First-principles data

Within BEEF-vdW, the Ag2SbF8(100) surface in C2/m, no. 12 (10.0 Å film) is found to have a work function of 7.30 eV.